First-principles data

crystal  space group  system  functional  outward displacement from the bulk site (normal to the vicinal surface) [Å]  mean change in its bond lengths from the bulk [%]
nickel monoaluminide  Pm-3m, no. 221  [1-10]-oriented step edge on the (110) face, unreconstructed single-layer step, vicinal (2 2 -1) surface, terrace width 5.7 Å, most stable edge termination in PBEsol at mid-range chemical potentials, lowest-coordinated atom 7-fold Al, excess of 0.5 Al atoms per period relative to bulk plus terraces, for the 7-fold coordinated Al atom (cutoff 2.98 Å)  DFT (PBEsol)  -0.11  -1.4